Simulation summary

Calculations on La2Si2O7 (P21) with r2SCAN meta-GGA yield a calculated Eg of 4.03 eV.
With HSE06 hybrid DFT, we obtain for Sn6CSe2 (C2/m) a calculated Eg of 0.00 eV.
Calculations on B-type Sc2O3 (pressurized to 6 GPa) with DFT (PBEsol) yield a calculated Eg of 3.56 eV. In experiments on Sc2O3 (Ia-3) at ambient pressure, the band gap is 5.7 eV.
With AM05, we obtain for Au9CrSc2 (P4/mmm) a calculated Eg of 0.00 eV.
Calculations on CoFeMn2C4 (I-4) (uniaxial ε_[001] = -3.6%, ε⊥ = 0) with HSE06 hybrid DFT yield a calculated Eg of 0.00 eV.
With rVV10, we obtain for C28H16N2 (C2/c) a calculated Eg of 1.45 eV.
Calculations on In6PN2Sb3 (Cm) with N12 yield a calculated Eg of 0.00 eV.
With rev-vdW-DF2, we obtain for PtN2 (Pa-3) (+1% uniaxial strain along [001]) a calculated Eg of 1.69 eV.